DFT results

* adsorbate-free β-Ga2O3(010), surface Ga atom (bonded to 3 O, and to As of the adsorbate; level with the adsorbate-free surface's top heavy atom; one of 2 alike) beside reacted AsH3 (split into AsH2 (on Ga) and H (on O)), surface coverage 0.73 nm⁻²: r²SCAN ΔSCF on r²SCAN+rVV10 geometries (remark: its lab check passed, but had no case like this; the surface is metastable, as it has a lower form; its calibration, in a metal, may not carry over; other products may be lower) Ga 2p3/2 core ionization energy (relative to the vacuum level of the surface with no adsorbate, calibrated using one experimental peak) 1122.86 eV